Relaxed structures from a DFT study of vanadium (V, which isn't a vacancy) on Si's site in SiC (P63mc)

They can include metastable forms and reference structures, such as a clean host or a free molecule. Learned potentials proposed many of the starting structures, and made any amorphous part.

A periodic cell (C48Si47V, charge -3), relaxed in HSE06 with forces of up to 0.14 eV/Å left:
96
Lattice="0 0 10.0772 9.2335 5.3309 0 0 10.6619 0" pbc="T T T"
C 1.545 2.674 1.889
C 0.003 5.329 1.881
C 3.081 5.333 1.887
C 6.155 5.332 1.884
C 1.543 7.994 1.885
C 4.619 7.999 1.883
C 7.694 7.999 1.885
C 3.088 10.662 1.887
C 6.16 10.663 1.889
C 4.62 13.328 1.881
C 7.697 13.323 1.886
C 0.014 10.668 1.968
Si 0.005 1.757 2.51
Si 3.075 1.777 2.514
Si 1.54 4.441 2.507
Si 4.619 4.446 2.512
Si 3.08 7.107 2.51
Si 6.155 7.104 2.513
Si 1.524 9.788 2.517
Si 4.617 9.774 2.507
Si 7.695 9.774 2.513
Si 6.162 12.439 2.511
Si 9.23 12.441 2.511
Si 7.718 15.115 2.477
C 3.071 1.774 4.412
C 1.532 4.447 4.406
C 4.605 4.437 4.407
C 7.678 4.434 4.411
C 3.08 7.103 4.406
C 6.153 7.105 4.41
C 9.227 7.117 4.42
C 1.545 9.767 4.423
C 4.616 9.767 4.407
C 7.69 9.779 4.409
C 6.146 12.433 4.408
C 9.231 12.441 4.409
Si 1.531 2.67 5.034
Si 4.612 2.664 5.039
Si -0.001 5.335 5.038
Si 3.076 5.328 5.034
Si 6.154 5.321 5.032
Si 9.228 5.328 5.039
Si 1.544 7.998 5.038
Si 4.619 7.994 5.039
Si 7.696 8.002 5.038
Si 3.08 10.654 5.037
Si 6.152 10.661 5.037
Si 7.686 13.332 5.034
C 1.539 2.675 6.912
C 4.622 2.669 6.922
C 0.002 5.335 6.922
C 3.077 5.329 6.919
C 6.148 5.331 6.909
C 1.549 7.992 6.913
C 4.621 7.995 6.924
C 7.695 8.007 6.912
C 0.005 10.663 6.946
C 3.092 10.659 6.912
C 6.155 10.662 6.921
C 7.691 13.318 6.912
Si 0.001 3.553 7.547
Si 3.082 8.883 7.548
Si 6.165 14.219 7.545
Si 1.569 0.906 7.553
Si 3.08 3.554 7.552
Si 1.545 6.219 7.553
Si 4.614 6.221 7.561
Si 7.673 6.23 7.553
Si 0.002 8.86 7.554
Si 6.16 8.889 7.555
Si 4.62 11.552 7.553
Si 7.695 11.55 7.562
C 6.149 3.55 9.437
C 1.544 6.198 9.447
C 7.552 6.297 9.392
C 3.076 8.88 9.442
C 9.227 8.884 9.442
C 4.638 11.55 9.45
C 1.677 11.624 9.399
C 9.232 14.059 9.396
C 3.083 3.57 9.451
C 4.59 6.216 9.455
C 6.139 8.9 9.451
C 7.678 11.53 9.456
V 0.012 0.016 9.972
Si 1.549 2.672 10.067
Si 4.616 2.666 10.059
Si 3.072 5.334 10.072
Si 6.168 5.329 10.062
Si 1.532 7.975 10.06
Si 4.609 7.992 10.064
Si 7.676 7.997 10.06
Si 3.097 10.667 10.065
Si 6.153 10.658 10.074
Si 9.227 10.657 10.062
Si 7.702 13.338 10.065

A periodic cell (C48Si47V, charge -2, net moment 3 μB), relaxed in HSE06:
96
Lattice="0 0 10.0772 9.2335 5.3309 0 0 10.6619 0" pbc="T T T"
Si 3.078 5.332 0.002
Si 6.157 10.662 0.002
C 1.545 2.674 1.893
C 4.618 2.667 1.885
C 0.001 5.334 1.887
C 3.079 5.332 1.892
C 6.152 5.332 1.89
C 1.543 7.997 1.887
C 4.62 7.996 1.888
C 7.697 7.999 1.887
C 3.088 10.663 1.893
C 6.157 10.662 1.893
C 7.694 13.323 1.891
C 0.019 10.671 2.015
Si 0.007 1.759 2.525
Si 3.074 1.776 2.517
Si 1.538 4.443 2.514
Si 4.619 4.446 2.515
Si 7.721 4.458 2.49
Si 3.078 7.109 2.513
Si 6.16 7.103 2.514
Si 1.528 9.787 2.528
Si 4.616 9.772 2.514
Si 7.695 9.773 2.514
Si 6.16 12.44 2.514
Si 9.231 12.445 2.514
C 3.072 1.774 4.416
C 4.607 4.436 4.41
C 7.679 4.434 4.42
C 1.536 4.45 4.412
C 3.084 7.104 4.41
C 6.158 7.104 4.415
C 9.232 7.126 4.434
C 1.554 9.764 4.435
C 4.622 9.767 4.412
C 7.693 9.781 4.41
C 6.146 12.434 4.41
C 9.231 12.443 4.414
Si 1.535 2.674 5.042
Si 4.612 2.663 5.04
Si 3.078 5.331 5.039
Si 6.153 5.32 5.036
Si 9.23 5.33 5.038
Si 1.547 7.994 5.039
Si 4.622 7.991 5.04
Si 7.696 8.004 5.039
Si 3.083 10.655 5.042
Si 6.155 10.663 5.039
Si 9.232 10.669 5.04
Si 7.684 13.331 5.036
C 0.001 0 6.948
C 1.539 2.677 6.919
C 4.613 2.664 6.928
C 3.077 5.33 6.925
C 6.141 5.328 6.913
C 1.548 7.986 6.915
C 4.62 7.994 6.929
C 7.69 8.01 6.915
C 3.088 10.657 6.92
C 6.154 10.662 6.926
C 9.232 10.666 6.928
C 7.684 13.318 6.913
Si 1.563 0.903 7.573
Si 3.076 3.555 7.569
Si 6.157 3.555 7.557
Si 1.542 6.218 7.567
Si 4.615 6.217 7.573
Si 7.668 6.234 7.561
Si -0.001 8.854 7.562
Si 3.076 8.883 7.56
Si 6.157 8.889 7.569
Si 9.231 8.884 7.56
Si 4.618 11.549 7.568
Si 7.692 11.551 7.573
C 1.685 0.973 9.403
C 6.15 3.551 9.445
C 7.537 6.314 9.383
C 0.003 8.703 9.385
C -0.001 3.556 9.452
C 3.089 3.576 9.459
C 1.551 6.192 9.457
C 4.592 6.218 9.463
C 3.08 8.884 9.452
C 6.138 8.91 9.459
C 7.681 11.531 9.463
C 4.642 11.55 9.459
V 9.217 5.322 10.012
Si 1.552 2.665 10.072
Si 4.617 2.667 10.068
Si 6.172 5.337 10.07
Si 1.532 7.977 10.064
Si 4.613 7.994 10.071
Si 7.676 7.999 10.064
Si 3.086 10.675 10.072
Si 9.228 10.661 10.071
Si 7.707 13.34 10.07

A periodic cell (C48Si47V, charge -3, net moment 4 μB), relaxed in HSE06 with forces of up to 0.14 eV/Å left:
96
Lattice="0 0 10.0772 9.2335 5.3309 0 0 10.6619 0" pbc="T T T"
Si 3.084 5.337 -0.001
Si 6.163 10.665 -0.001
C 1.546 2.673 1.893
C 4.62 2.667 1.884
C 0.002 5.332 1.887
C 3.079 5.331 1.891
C 6.153 5.333 1.89
C 1.543 7.996 1.889
C 4.619 7.998 1.888
C 7.697 7.999 1.889
C 3.088 10.663 1.893
C 6.157 10.663 1.891
C 7.695 13.323 1.892
C 0.018 10.67 2.023
Si 0.006 1.758 2.529
Si 3.075 1.776 2.519
Si 1.539 4.441 2.517
Si 4.619 4.446 2.517
Si 7.72 4.457 2.496
Si 3.077 7.107 2.516
Si 6.157 7.103 2.517
Si 1.526 9.787 2.532
Si 4.616 9.774 2.517
Si 7.694 9.773 2.516
Si 6.16 12.439 2.517
Si 9.23 12.442 2.517
C 3.067 1.772 4.415
C 1.531 4.446 4.411
C 4.604 4.435 4.41
C 7.673 4.431 4.421
C 3.079 7.102 4.409
C 6.154 7.104 4.414
C 9.226 7.125 4.433
C 1.551 9.759 4.434
C 4.615 9.766 4.412
C 7.689 9.779 4.409
C 6.143 12.433 4.41
C 9.228 12.441 4.414
Si 1.531 2.67 5.046
Si 4.608 2.661 5.042
Si 3.074 5.328 5.041
Si 6.149 5.32 5.04
Si 9.227 5.327 5.038
Si 1.544 7.992 5.044
Si 4.618 7.99 5.043
Si 7.693 8.004 5.043
Si 3.078 10.653 5.047
Si 6.151 10.661 5.041
Si 9.228 10.666 5.043
Si 7.681 13.328 5.04
C 1.536 2.674 6.921
C 4.61 2.662 6.927
C 3.071 5.328 6.924
C 6.137 5.327 6.915
C 9.228 5.328 6.943
C 1.544 7.984 6.917
C 4.615 7.991 6.929
C 7.686 8.008 6.916
C 3.083 10.657 6.922
C 6.149 10.659 6.924
C 9.227 10.663 6.929
C 7.681 13.314 6.915
Si 1.558 0.9 7.568
Si 3.076 3.556 7.563
Si 6.156 3.555 7.551
Si 1.54 6.216 7.562
Si 4.612 6.216 7.567
Si 7.668 6.232 7.557
Si 3.075 8.884 7.556
Si 6.154 8.888 7.562
Si 9.231 8.883 7.556
Si 4.617 11.548 7.563
Si 7.689 11.548 7.567
Si 9.231 14.187 7.558
C 1.696 0.979 9.402
C 6.159 3.556 9.444
C 7.544 6.318 9.382
C 0.01 8.706 9.384
C 0.007 3.56 9.452
C 3.099 3.582 9.457
C 1.557 6.197 9.457
C 4.599 6.223 9.461
C 3.087 8.888 9.452
C 6.146 8.913 9.457
C 7.689 11.535 9.461
C 4.651 11.555 9.457
V 9.226 5.327 10.022
Si 1.56 2.669 10.07
Si 4.625 2.671 10.065
Si 0.001 5.333 10.07
Si 6.179 5.341 10.068
Si 1.537 7.982 10.063
Si 4.619 7.998 10.071
Si 7.682 8.001 10.062
Si 3.093 10.679 10.07
Si 7.715 13.343 10.069

A periodic cell (C48Si47V, charge +1), relaxed in DD-RSH-CAM:
96
Lattice="0 0 10.0772 9.2335 5.3309 0 0 10.6619 0" pbc="T T T"
Si 1.539 2.692 0.01
Si 4.611 2.662 0.002
Si 0.001 5.338 0.002
Si 3.079 5.333 0.002
Si 6.132 5.317 0.009
Si 1.565 7.985 0.009
Si 4.623 7.994 0.002
Si 7.697 8.025 0.01
Si 3.1 10.648 0.01
Si 6.158 10.662 0.002
Si 7.671 13.315 0.009
C -0.001 0 1.885
C 1.54 2.67 1.89
C 4.616 2.665 1.888
C 0 5.333 1.888
C 3.078 5.332 1.888
C 6.15 5.33 1.89
C 1.542 7.994 1.889
C 4.618 7.996 1.888
C 7.692 8.001 1.89
C 3.083 10.662 1.89
C 6.156 10.662 1.887
C 7.692 13.323 1.889
Si 3.079 1.779 2.522
Si 1.539 4.45 2.524
Si 4.609 4.439 2.524
Si 7.67 4.429 2.519
Si -0.001 7.105 2.523
Si 3.082 7.103 2.524
Si 6.152 7.109 2.523
Si 9.232 7.134 2.519
Si 1.56 9.761 2.519
Si 4.622 9.77 2.524
Si 7.693 9.78 2.524
Si 6.149 12.434 2.523
C 3.076 1.777 4.414
C 1.537 4.444 4.416
C 4.614 4.44 4.415
C 7.694 4.442 4.41
C 0 7.109 4.414
C 3.079 7.107 4.416
C 6.155 7.107 4.414
C 9.232 7.108 4.411
C 1.539 9.774 4.411
C 4.617 9.772 4.415
C 7.694 9.775 4.415
C 6.154 12.438 4.415
Si 0 0.001 5.026
Si 1.541 2.669 5.033
Si 4.617 2.665 5.038
Si -0.001 5.332 5.038
Si 3.078 5.331 5.039
Si 6.151 5.331 5.033
Si 1.541 7.994 5.033
Si 4.617 7.996 5.039
Si 7.692 8 5.034
Si 3.082 10.663 5.034
Si 6.156 10.662 5.039
Si 7.693 13.324 5.033
C 0 0 6.928
C 1.537 2.667 6.925
C 4.616 2.665 6.927
C 0 5.332 6.927
C 3.077 5.331 6.927
C 6.155 5.329 6.926
C 1.542 7.998 6.926
C 4.619 7.996 6.927
C 7.696 7.998 6.926
C 3.078 10.66 6.926
C 6.156 10.662 6.927
C 7.693 13.328 6.926
Si 1.547 0.893 7.532
Si 7.687 6.224 7.531
Si 0.001 8.876 7.531
Si 0.001 3.558 7.555
Si 3.08 3.556 7.554
Si 6.154 3.552 7.555
Si 1.54 6.219 7.555
Si 4.616 6.22 7.555
Si 3.083 8.884 7.554
Si 6.156 8.887 7.556
Si 7.695 11.549 7.555
Si 4.62 11.551 7.554
C 1.561 0.902 9.444
C 7.67 6.236 9.444
C 0.002 8.857 9.444
C 0.003 3.56 9.451
C 3.079 3.555 9.451
C 6.153 3.552 9.452
C 1.542 6.222 9.451
C 4.615 6.22 9.452
C 3.085 8.884 9.451
C 6.159 8.887 9.452
C 4.617 11.55 9.452
C 7.696 11.549 9.452
V 9.232 5.331 10.048

A periodic cell (C48Si47V, net moment 1 μB), relaxed in DD-RSH-CAM:
96
Lattice="0 0 10.0772 9.2335 5.3309 0 0 10.6619 0" pbc="T T T"
Si 1.548 2.683 -0.001
Si 0.001 5.333 -0.001
Si 3.083 5.332 0.001
Si 6.147 5.335 -0.001
Si 1.555 7.977 0.005
Si 7.686 8.019 -0.001
Si 6.154 10.664 0.001
Si 7.683 13.31 0.005
C 1.538 2.666 1.888
C 4.615 2.665 1.888
C 0 5.331 1.888
C 3.078 5.33 1.889
C 6.152 5.33 1.888
C 1.543 7.991 1.893
C 4.618 7.996 1.887
C 7.695 7.999 1.888
C 3.079 10.661 1.887
C 6.154 10.661 1.889
C 7.69 13.321 1.893
C 9.231 15.974 1.934
Si 3.075 1.776 2.517
Si 1.538 4.443 2.519
Si 4.613 4.441 2.519
Si 7.685 4.436 2.527
Si 3.08 7.105 2.522
Si 6.155 7.107 2.518
Si 9.232 7.104 2.516
Si 1.544 9.768 2.525
Si 4.617 9.771 2.519
Si 7.693 9.775 2.52
Si 6.151 12.436 2.522
Si 9.232 12.436 2.522
C 3.076 1.776 4.412
C 1.537 4.445 4.412
C 4.613 4.44 4.413
C -0.001 7.109 4.417
C 3.08 7.106 4.415
C 6.156 7.107 4.412
C 9.232 7.109 4.415
C 1.544 9.768 4.421
C 4.619 9.771 4.412
C 7.695 9.776 4.413
C 6.152 12.437 4.415
C 7.687 15.099 4.423
Si 1.539 2.669 5.033
Si 4.615 2.665 5.037
Si 0 5.333 5.039
Si 3.077 5.331 5.037
Si 6.151 5.329 5.035
Si 1.542 7.994 5.039
Si 4.619 7.996 5.038
Si 7.695 8 5.034
Si 0 10.659 5.036
Si 3.082 10.66 5.034
Si 6.156 10.662 5.038
Si 7.691 13.324 5.04
C 0 0 6.94
C 1.54 2.673 6.918
C 4.617 2.667 6.926
C 0 5.334 6.928
C 3.078 5.332 6.925
C 6.15 5.33 6.92
C 1.542 7.995 6.927
C 4.617 7.997 6.927
C 7.694 8.004 6.919
C 3.084 10.661 6.918
C 6.155 10.664 6.925
C 7.692 13.325 6.928
Si 1.556 0.9 7.543
Si 7.68 6.231 7.544
Si 0.001 3.557 7.555
Si 3.08 3.558 7.557
Si 6.156 3.556 7.557
Si 1.542 6.218 7.56
Si 4.616 6.221 7.558
Si 0.001 8.871 7.555
Si 3.08 8.887 7.557
Si 6.155 8.889 7.557
Si 7.694 11.549 7.561
Si 4.619 11.552 7.557
C 1.6 0.94 9.416
C 7.633 6.276 9.418
C 0.004 8.794 9.443
C 0.002 3.561 9.451
C 3.087 3.566 9.452
C 6.158 3.557 9.453
C 1.549 6.208 9.455
C 4.61 6.224 9.453
C 3.081 8.887 9.452
C 6.149 8.901 9.452
C 7.69 11.539 9.456
C 4.623 11.555 9.452
V 9.23 15.986 10.029
Si 4.615 2.668 10.076
Si 4.619 7.999 10.075
Si 3.085 10.666 10.076

A periodic cell (C48Si47V, charge -1, net moment 2 μB), relaxed in DD-RSH-CAM:
96
Lattice="0 0 10.0772 9.2335 5.3309 0 0 10.6619 0" pbc="T T T"
Si 3.078 5.331 0.001
Si 6.155 10.662 0.001
C 1.538 2.666 1.889
C 4.617 2.666 1.886
C 0 5.331 1.885
C 3.078 5.331 1.89
C 6.154 5.33 1.888
C 1.541 7.996 1.887
C 4.617 7.997 1.885
C 7.694 7.999 1.887
C 3.078 10.661 1.889
C 6.155 10.662 1.89
C 7.693 13.327 1.889
C -0.001 0 1.993
Si 3.075 1.775 2.517
Si 1.537 4.441 2.516
Si 4.616 4.442 2.516
Si 7.702 4.448 2.532
Si -0.001 7.11 2.515
Si 3.076 7.108 2.515
Si 6.157 7.106 2.515
Si 9.231 7.096 2.53
Si 1.527 9.778 2.53
Si 4.614 9.774 2.516
Si 7.694 9.773 2.515
Si 6.155 12.44 2.516
C -0.001 1.79 4.433
C 3.075 1.776 4.414
C 1.538 4.448 4.41
C 4.612 4.439 4.41
C 7.683 4.436 4.434
C 0 7.111 4.413
C 3.083 7.106 4.41
C 6.157 7.107 4.413
C 1.55 9.767 4.433
C 4.621 9.771 4.41
C 7.695 9.78 4.41
C 6.15 12.437 4.41
Si 0.001 0 5.047
Si 1.538 2.673 5.039
Si 4.614 2.664 5.038
Si 0.001 5.335 5.038
Si 3.078 5.331 5.036
Si 6.15 5.327 5.039
Si 1.546 7.994 5.039
Si 4.621 7.995 5.038
Si 7.696 8.005 5.039
Si 3.084 10.658 5.04
Si 6.157 10.662 5.036
Si 7.689 13.324 5.039
C 1.542 2.677 6.918
C 4.616 2.665 6.927
C 0 5.332 6.926
C 3.078 5.331 6.923
C 6.145 5.329 6.917
C 1.547 7.988 6.917
C 4.618 7.996 6.927
C 7.691 8.007 6.917
C 3.09 10.659 6.918
C 6.156 10.663 6.923
C 7.687 13.319 6.917
C 0 0 6.955
Si 1.566 0.904 7.563
Si 0 3.552 7.557
Si 3.08 3.557 7.563
Si 6.159 3.556 7.558
Si 1.542 6.218 7.562
Si 4.614 6.219 7.563
Si 7.67 6.235 7.562
Si 0.001 8.855 7.562
Si 3.077 8.886 7.557
Si 6.156 8.889 7.562
Si 7.694 11.549 7.563
Si 4.621 11.551 7.563
C 1.669 0.963 9.403
C 7.567 6.295 9.403
C 0.002 8.737 9.403
C 0.001 3.551 9.452
C 3.095 3.573 9.456
C 6.162 3.558 9.453
C 1.55 6.194 9.455
C 4.59 6.223 9.456
C 3.076 8.887 9.452
C 6.14 8.908 9.455
C 7.685 11.526 9.456
C 4.642 11.556 9.456
V 0 0 10.022
Si 1.558 2.671 10.068
Si 4.622 2.669 10.072
Si -0.001 5.326 10.071
Si 6.14 5.348 10.067
Si 1.535 7.975 10.067
Si 4.612 7.999 10.07
Si 7.674 8.004 10.067
Si 3.093 10.676 10.068
Si 7.701 13.307 10.068

A periodic cell (C48Si47V, charge -3), relaxed in DD-RSH-CAM:
96
Lattice="0 0 10.0772 9.2335 5.3309 0 0 10.6619 0" pbc="T T T"
C 1.54 2.669 1.883
C 4.617 2.665 1.879
C 0.001 5.331 1.879
C 3.079 5.331 1.882
C 6.154 5.328 1.883
C 1.543 7.994 1.883
C 4.619 7.995 1.879
C 7.696 8 1.883
C 3.083 10.66 1.883
C 6.157 10.662 1.883
C 7.693 13.326 1.882
C 0 0.001 1.96
Si 3.072 1.773 2.515
Si 1.535 4.44 2.516
Si 4.615 4.44 2.516
Si 7.704 4.447 2.523
Si 3.075 7.107 2.517
Si 6.157 7.104 2.515
Si 9.23 7.095 2.524
Si 1.526 9.778 2.523
Si 4.613 9.771 2.516
Si 7.693 9.77 2.516
Si 6.153 12.439 2.517
Si 9.232 12.441 2.515
C 3.063 1.769 4.406
C 1.524 4.439 4.404
C 4.599 4.433 4.404
C 7.673 4.43 4.422
C 3.07 7.098 4.404
C 6.145 7.1 4.406
C 9.219 7.11 4.423
C 1.534 9.761 4.421
C 4.606 9.762 4.405
C 7.682 9.772 4.404
C 6.138 12.429 4.405
C 9.221 12.435 4.406
Si 1.527 2.663 5.039
Si 4.603 2.658 5.04
Si 3.067 5.324 5.037
Si 6.141 5.321 5.038
Si 1.535 7.99 5.038
Si 4.61 7.987 5.04
Si 7.686 7.997 5.039
Si 3.071 10.653 5.039
Si 6.145 10.656 5.038
Si 9.223 10.661 5.04
Si 7.679 13.319 5.039
Si 9.224 5.325 5.052
C 1.532 2.672 6.913
C 4.61 2.662 6.921
C 3.069 5.326 6.918
C 6.138 5.325 6.913
C 1.542 7.987 6.912
C 4.612 7.99 6.923
C 7.687 8.005 6.913
C 3.083 10.653 6.912
C 6.148 10.656 6.919
C 9.227 10.661 6.922
C 7.68 13.313 6.914
C 9.224 5.325 6.95
Si -0.001 3.552 7.544
Si 3.076 3.555 7.546
Si 6.156 3.553 7.542
Si 1.54 6.216 7.547
Si 4.61 6.218 7.547
Si 7.67 6.231 7.546
Si 3.077 8.884 7.544
Si 6.152 8.887 7.547
Si 4.619 11.548 7.547
Si 7.69 11.546 7.548
Si 1.561 11.562 7.547
Si 9.232 14.188 7.547
C 0.018 3.561 9.444
C 3.111 3.583 9.447
C 6.175 3.565 9.443
C 1.566 6.208 9.447
C 4.611 6.232 9.448
C 7.59 6.3 9.4
C 0.017 8.755 9.4
C 3.095 8.896 9.444
C 6.157 8.915 9.448
C 7.704 11.538 9.449
C 1.687 11.632 9.397
C 4.661 11.565 9.447
V 0.022 0.017 9.986
Si 1.573 2.678 10.062
Si 4.634 2.676 10.062
Si 0.014 5.334 10.062
Si 3.094 5.342 10.068
Si 6.159 5.352 10.06
Si 1.549 7.987 10.061
Si 4.628 8.007 10.062
Si 7.69 8.01 10.062
Si 3.109 10.683 10.061
Si 6.172 10.67 10.069
Si 7.716 13.32 10.061

A periodic cell (C48Si47V, charge -2, net moment 3 μB), relaxed in DD-RSH-CAM:
96
Lattice="0 0 10.0772 9.2335 5.3309 0 0 10.6619 0" pbc="T T T"
Si 3.079 5.332 0.001
Si 6.156 10.663 0.001
C 1.545 2.672 1.891
C 4.619 2.667 1.885
C 0.001 5.333 1.886
C 3.079 5.332 1.891
C 6.153 5.333 1.889
C 1.542 7.998 1.886
C 4.62 7.997 1.887
C 7.697 7.998 1.887
C 3.086 10.664 1.891
C 6.157 10.662 1.892
C 7.696 13.324 1.89
C 0.019 10.671 2.026
Si 0.007 1.761 2.53
Si 3.075 1.776 2.517
Si 1.538 4.442 2.511
Si 4.619 4.447 2.514
Si 7.719 4.456 2.494
Si 3.078 7.109 2.512
Si 6.158 7.103 2.515
Si 1.529 9.787 2.533
Si 4.616 9.773 2.511
Si 7.694 9.773 2.513
Si 6.161 12.439 2.513
Si 9.23 12.444 2.514
C 3.072 1.774 4.416
C 1.535 4.45 4.41
C 4.607 4.436 4.41
C 7.678 4.434 4.423
C 3.083 7.104 4.408
C 6.158 7.104 4.415
C 9.231 7.126 4.437
C 1.554 9.763 4.439
C 4.621 9.767 4.41
C 7.693 9.781 4.409
C 6.145 12.434 4.409
C 9.231 12.443 4.414
Si 1.535 2.674 5.041
Si 4.612 2.663 5.039
Si 3.078 5.33 5.037
Si 6.152 5.321 5.036
Si 9.23 5.329 5.041
Si 1.547 7.993 5.039
Si 4.622 7.992 5.039
Si 7.696 8.005 5.039
Si 3.084 10.655 5.042
Si 6.155 10.663 5.037
Si 9.232 10.669 5.038
Si 7.683 13.33 5.036
C 1.54 2.677 6.919
C 4.613 2.664 6.927
C -0.001 5.335 6.927
C 3.077 5.33 6.924
C 6.141 5.328 6.913
C 1.55 7.986 6.914
C 4.621 7.994 6.928
C 7.69 8.011 6.914
C 3.089 10.657 6.92
C 6.155 10.663 6.924
C 7.684 13.317 6.913
C 0 0 6.952
Si 1.565 0.903 7.572
Si 3.077 3.555 7.569
Si 6.157 3.555 7.556
Si 1.542 6.218 7.567
Si 4.615 6.217 7.573
Si 7.665 6.236 7.56
Si 0 8.851 7.561
Si 3.077 8.883 7.559
Si 6.157 8.889 7.568
Si 9.231 8.885 7.559
Si 4.618 11.549 7.568
Si 7.693 11.551 7.573
C 1.68 0.969 9.403
C 6.152 3.553 9.444
C 7.539 6.314 9.382
C 0.005 8.704 9.385
C -0.001 3.554 9.451
C 3.09 3.575 9.459
C 1.551 6.19 9.457
C 4.593 6.219 9.464
C 3.078 8.885 9.451
C 6.138 8.911 9.459
C 7.682 11.531 9.464
C 4.642 11.551 9.459
V 9.215 5.322 10.029
Si 1.553 2.665 10.071
Si 4.619 2.667 10.068
Si 6.172 5.337 10.069
Si 1.533 7.975 10.062
Si 4.611 7.996 10.071
Si 7.675 8 10.062
Si 3.087 10.675 10.07
Si 9.229 10.659 10.07
Si 7.707 13.339 10.07

A periodic cell (C48Si47V, charge -3, net moment 4 μB), relaxed in DD-RSH-CAM with forces of up to 0.14 eV/Å left:
96
Lattice="0 0 10.0772 9.2335 5.3309 0 0 10.6619 0" pbc="T T T"
Si 3.084 5.336 -0.001
Si 6.162 10.666 -0.001
C 1.545 2.673 1.891
C 4.619 2.666 1.884
C 0.002 5.333 1.887
C 3.079 5.331 1.891
C 6.153 5.333 1.889
C 1.544 7.996 1.888
C 4.62 7.997 1.888
C 7.697 8 1.887
C 3.088 10.662 1.891
C 6.157 10.663 1.891
C 7.695 13.323 1.89
C 0.019 10.671 2.033
Si 0.007 1.76 2.533
Si 3.073 1.775 2.519
Si 1.538 4.441 2.516
Si 4.617 4.446 2.517
Si 7.718 4.455 2.497
Si 3.079 7.106 2.516
Si 6.158 7.103 2.517
Si 1.528 9.786 2.536
Si 4.616 9.773 2.516
Si 7.693 9.774 2.516
Si 6.159 12.438 2.517
Si 9.229 12.443 2.518
C 3.067 1.772 4.415
C 1.531 4.446 4.412
C 4.604 4.435 4.41
C 7.671 4.43 4.42
C 3.08 7.102 4.409
C 6.155 7.104 4.414
C 9.227 7.127 4.434
C 1.552 9.759 4.436
C 4.616 9.766 4.412
C 7.689 9.779 4.409
C 6.142 12.433 4.41
C 9.229 12.441 4.414
Si 1.532 2.67 5.047
Si 4.608 2.661 5.042
Si 3.075 5.328 5.041
Si 6.148 5.321 5.04
Si 9.227 5.328 5.036
Si 1.544 7.991 5.044
Si 4.619 7.99 5.043
Si 7.692 8.005 5.043
Si 3.079 10.654 5.047
Si 6.152 10.661 5.041
Si 9.228 10.667 5.043
Si 7.682 13.327 5.04
C 1.537 2.674 6.922
C 4.61 2.662 6.926
C 3.072 5.328 6.925
C 6.137 5.327 6.915
C 9.227 5.328 6.94
C 1.545 7.984 6.917
C 4.615 7.992 6.93
C 7.686 8.008 6.915
C 3.084 10.657 6.922
C 6.15 10.659 6.925
C 9.228 10.663 6.929
C 7.682 13.314 6.915
Si 1.558 0.9 7.565
Si 3.077 3.557 7.563
Si 6.157 3.555 7.551
Si 1.541 6.216 7.562
Si 4.612 6.216 7.566
Si 7.669 6.233 7.555
Si 3.076 8.884 7.556
Si 6.154 8.889 7.562
Si 9.231 8.883 7.556
Si 4.618 11.548 7.562
Si 7.689 11.548 7.566
Si 9.232 14.187 7.556
C 1.689 0.975 9.402
C 6.158 3.556 9.443
C 7.545 6.319 9.38
C 0.012 8.707 9.382
C 0.007 3.561 9.451
C 3.098 3.581 9.457
C 1.558 6.197 9.457
C 4.6 6.222 9.462
C 3.088 8.887 9.452
C 6.146 8.914 9.458
C 7.688 11.536 9.461
C 4.649 11.555 9.457
V 9.221 5.324 10.038
Si 1.559 2.669 10.068
Si 4.625 2.671 10.065
Si 0.001 5.333 10.07
Si 6.179 5.34 10.067
Si 1.538 7.98 10.06
Si 4.619 7.998 10.071
Si 7.681 8.002 10.06
Si 3.093 10.678 10.068
Si 7.714 13.344 10.068
